Q: What does r2SCAN give for VPt4Si5 (P3m1)?
A: The unit cell dimension a is 3.933 Å, the unit cell dimension c is 12.03 Å, the crystallographic density D$_x$ is 10.02 g/cm^3, the average nearest-neighbor distance ⟨d$_{NN}$⟩ is 2.449 Å, the minimum first-shell coordination distance d$_{min}$ of Pt is 2.413 Å and the maximum distance from Pt to its first-shell neighbors is 2.798 Å.

Q: What does M06-SX give for Bi4S2TeSeCl4 (Cm)?
A: The calculated lowest direct bandgap is 2.132 eV.

Q: What does PBEsol give for hexagonal Pd$_3$Co (P6$_3$/mmc, No. 194) (+0.75% biaxial strain in the (0001) plane)?
A: The mean density of states in a window of roughly ±0.2 eV centred on E$_F$ is 1.409 states/eV per atom, the spin polarization near E$_F$ is -75.24 %, the maximum local spin moment is 2.080 Bohr magnetons, the magnetocrystalline anisotropy K per atom (K > 0 for an easy axis) is 0.126 meV per atom, the volumetric magnetocrystalline anisotropy K$_{mc}$ (positive for easy axis, negative for easy plane) is 1.454 MJ/m³ and the M$_{orb}$ for the most magnetic atomic species is 0.125 Bohr magnetons.
As measured, Co0.25Pd0.75 (alloy, Fm-3m) has a magnetic anisotropy constant of 0.07 MJ/m³ (perpendicular film anisotropy Ku = MsHk/2, 50 nm sputtered film on MgO seed, nominal composition, approximate). As measured, unstrained Pd3Co (phase not stated) has an ordered moment of 2 μB (for Co, neutron diffraction).

Task: estimate the PBEsol result for monoclinic Pb$_2$BiTaO$_6$ (C2/m, No. 12).
Answer: effective mass of electrons 0.43 m0

Task: estimate the PBEsol result for monoclinic In$_4$MgS$_3$ (P2/c, No. 13).
Answer: average volume per atom 23.3 Å³ per atom

Q: What does rSCAN give for zinc-blende Si$_{0.5}$Ge$_{0.5}$ (F$\bar{4}$3m, No. 216)?
A: The average volume per atom is 21.4 Å³ per atom.

Task: estimate the MACE-MPA-0 (machine-learned potential) result for CaAgZnSi2 (I-4m2).
Answer: average volume per atom 18.7 Å³ per atom

Q: What does r2SCAN give for Na4Ga4As3P (P1)?
A: The average volume per atom is 22.7 Å³ per atom.